DFT results

According to r2SCAN, Tb3GaO6 (Cmc21) has a formation energy of -3.46 eV per atom.

At the r2SCAN level, V2(SO4)3 (R-3, rhombohedral) shows a formation energy of -1.81 eV per atom.

According to PBE, La2IrSi2 (Cc, monoclinic) has a formation energy of -0.81 eV per atom.

At the r2SCAN level, CsCu2VSe4 (Pma2, orthorhombic) shows a formation energy of -0.84 eV per atom.

At the r2SCAN level, Li2BaGe (Pmmn, orthorhombic) shows a formation energy of -0.47 eV per atom.

According to r2SCAN+U, Ba3Fe4O9 (Cm, monoclinic) has a formation energy of -2.23 eV per atom.

At the r2SCAN level, PaCoAsH2 (P-6m2, hexagonal) shows a formation energy of -0.48 eV per atom.

At the r2SCAN level, NaCoTiO4 (P-6, hexagonal) shows a formation energy of -2.29 eV per atom.

According to r2SCAN+rVV10, MnPdAs (F-43m, cubic) has a formation energy of -0.39 eV per atom.

Measurements on KIO4 (I41/a) find a formation enthalpy of -467.23 kJ/mol (298 K). At the PBE level, KIO4 (I41/a, tetragonal) shows a formation energy of -0.68 eV per atom.

According to r2SCAN+rVV10, NiMn2GeO6 (R-3, rhombohedral) has a formation energy of -1.88 eV per atom.

At the PBE level, CrSi2B2 (Pnnm, orthorhombic) shows a formation energy of 0.03 eV per atom.